First-principles data

Crystal & Space group & System & Functional & Remark & Electron affinity (EA) [eV] \\
\hline
orthorhombic CsI3 (cesium iodide) & Pnma & (001) slab, 5.2 Å thick & DFT-PBEsol & - & 4.1 \\
AlB2N2P & Imm2 & (100) surface, 5.3 Å film & DFT-PBEsol & - & 4.2 \\
Sr2MgWO6 & I4/m & (100) surface, 5.6 Å film & DFT (r2SCAN) & - & 2.1 \\
GeSb2Te4 & R3m & sheet, 1 layer & rev-vdW-DF2 & doubtful & 4.9 \\
rock salt MgS & - & (001) slab, 7.8 Å thick & DFT (r2SCAN) & - & 2.4 \\
rhombohedral In1 N1 P1 Sc1 & R3m & (11-20) slab, 7.5 Å thick & hybrid DFT (HSE06) & - & 3.3 \\
3R-WS2 & - & sheet, 1-layer & DFT-PBE & - & 3.8 \\
orthorhombic ordered Si0.25Ge0.75 & Imm2 & (010) slab, film thickness: 13.1 Å, termination: H & DFT-PBEsol & - & 4.0 \\
rhombohedral Bi1 Sb1 Se3 & R3m & sheet, 3-layer slab & r2SCAN+D4 & doubtful & 5.1 \\
rhombohedral Al1 B1 P2 & R3m & (11-20) slab, 5.3 Å thick & hybrid DFT (HSE06) & - & 3.7 \\
WO2 & - & sheet & DFT-PBEsol & - & 5.0 \\
As1 Bi2 Sb3 Se2 Te7 & - & sheet & DFT-PBE & doubtful & 4.7 \\
Ruddlesden-Popper Ba2PbO4 & - & (001) slab, 20.1 Å thick & DFT-PBEsol & - & 2.9 \\
rhombohedral Bi2 Ge1 S2 Te2 & R3m & sheet, 2-layer slab & DFT-PBE & doubtful & 5.2 \\
RbAuI3 & C2/m & (100) surface, 11.7 Å film & rVV10 & - & 4.4 \\
cubic Mg2Si & - & (111) slab, 11.0 Å thick & HSE06@PBE & - & 2.6 \\